Calculated properties

[PBEsol + Landauer transport] Mo(110)/7 ML Ru(0001)/Mo(110) (bcc/hcp/bcc) stack, written from the bottom layer up, lattice-matched with 14:15:14 surface cells, strains up to 1.8%, close-packed rows misoriented by 11° at the lower interface and 11° at the upper (remark: the same calculation in r2SCAN missed its lab check on sharp joins of pure metals; an idealized interface): resistance–area product (RA) = 1.44 fΩ m², 1 − T̄ (T̄ = mean electron transmission probability) = 63.5 %, specific Landauer conductance (per unit area) = 0.4418 ×10¹⁵ S/m²
[CCSD(T)//ωB97X-D3(BJ)] gas-phase dissociative ionization e⁻ + Te(tBu)F → TeF + tBu⁺ + 2 e⁻ (remark: not checked against measurements): reaction threshold energy from thermochemistry at 0 K = 8.97 eV
[B2GP-PLYP-D3(BJ)//ωB97X-D3(BJ)] gas-phase dissociative ionization e⁻ + ZnMeF → ZnMe⁺ + F + 2 e⁻ (remark: not checked against measurements): reaction threshold energy from thermochemistry at 0 K = 12.73 eV
[r2SCAN meta-GGA] amorphous indium gallium zinc oxide with an atomic ratio of In:Ga:Zn = 1:1:2, O atom (bonded to 2 Ga and 1 Zn; 2.17 Å from the defect) at an O vacancy (charge +2; the missing O was bonded to 2 Ga and 1 Zn; nearest metals Zn at 1.9 Å, Ga at 2.2 Å, Zn at 2.5 Å, Zn at 2.6 Å and Ga at 2.9 Å) (remark: not checked against measurements; a learned potential made the glass; includes a lasting rearrangement of the glass; without the cell's charged background, about 0.2 eV higher per unit of positive charge; with the core hole its sign may differ): initial-state O 1s core-level shift (CLS) from the mean O binding energy in the defect-free film = -0.10 eV, O 1s binding energy shift without final-state effects, relative to the same atom in the absence of the defect = 0.62 eV
[scalar-relativistic LDA] isolated neutral Rb–Sn atom pair, lowest-lying state found, central collision (b = 0), energy in the centre-of-mass frame (remark: not checked against measurements): r_min(E = 1 eV) = 2.338 Å, r_min(E = 3 eV) = 2.132 Å, r_min(E = 10 eV) = 1.825 Å, r_min(E = 30 eV) = 1.526 Å, r_min(E = 100 eV) = 1.201 Å, r_min(E = 300 eV) = 0.933 Å
[r2SCAN meta-GGA] a-InGaZnO4 cooled at a rate of 270 × 10¹² K/s, Zn atom (bonded to 5 O; 2.50 Å from the defect) at interstitial H (charge -1; as H on metal; nearest metals In at 1.8 Å, Zn at 2.0 Å, Zn at 2.5 Å, Ga at 3.2 Å and Zn at 3.2 Å) (remark: such values missed their lab check; a learned potential made the glass; usually not the lowest form at this charge; includes a lasting rearrangement of the glass): C_Q (e²qQ/h) of ⁶⁷Zn = 23.0 MHz, electric-field-gradient (EFG) asymmetry η = 0.68
[PBEsol ΔSCF on r²SCAN+rVV10 geometries] bare Ru(0001), I atom (bonded to Hf, and to 2 Ru of the surface; one of 2 alike) of intact adsorbed HfI4, coverage 0.99 per nm² (remark: its lab check passed, but had no case like this; partly dissociated, with a bond stretched by over 18%): I 3d5/2 core-level binding energy relative to EF (calibrated against one experimental peak) = 620.13 eV
[DFT-LDA] calcium- and silicon-codoped wurtzite Al0.67Sc0.33N, with 4.17% and 4.17% of cation sites occupied, respectively, fully relaxed, single Al28Sc16Si2Ca2N48 SQS, single domain (remark: not checked against measurements): elastic stiffness C11 = 289 GPa, elastic stiffness C12 = 151 GPa, elastic stiffness C13 = 139 GPa, elastic stiffness C33 = 190 GPa, elastic stiffness C44 = 93 GPa
[HSE06 on r²SCAN+rVV10 cells] amorphous La2O3 (a-La2O3) (remark: a learned potential made the glass): calculated E_LUMO − E_HOMO, including tail states = 4.79 eV
[PBE0-D3(BJ)/SMD//B3LYP-D4] acid-promoted hydrolysis of the Nb–N linkage in NbO(OH)2-NHNbO(OH)2, a molecular model of surface-oxidised niobium nitride, by H3O⁺ in the aqueous phase, 3 additional explicit water molecules, 1 M etchant, hydrolysis (remark: this method missed its lab check; includes the metal's uptake of water; the metal may hold too few waters; forms with a further bridge, which can be much lower, were left out): ΔG of the reactant complex vs. separated reactants (25 °C) = -45.6 kJ/mol, relative Gibbs energy of the post-reaction complex (25 °C, separated reactants as zero) = -91.2 kJ/mol
[HSE06 (partly with r²SCAN force constants) + T-matrix and Boltzmann transport] C in Fd-3m, Ce on C's site, neutral, 1e20 defects/cm³ (remark: the same calculation in r2SCAN missed its lab check; from a small supercell, whose images affect the defect strongly): lattice thermal conductivity κL at 300 K for a boundary mean free path of 20 nm = 60.7 W m⁻¹ K⁻¹, lattice thermal conductivity κL at 300 K for a boundary mean free path of 100 nm = 156 W m⁻¹ K⁻¹, lattice thermal conductivity κL at 300 K for a boundary mean free path of 1000 nm = 279 W m⁻¹ K⁻¹
[HSE06 ΔSCF] a-HfO2-coated a-InGaZnO4, O atom (bonded to 1 Zn at 1.92 Å and 2 In at 2.06 to 2.10 Å; 3.2 Å from the defect's centre; 4.6 Å into the amorphous InGaZnO4 from the interface) at an O vacancy (charge 0; 5.2 Å into the amorphous InGaZnO4 from the interface) in a stack (remark: atoms' shifts narrowly missed their lab check; one small model of the interface): ΔBE(O 1s) vs. the interior mean of defect-free amorphous InGaZnO4 = -1.09 eV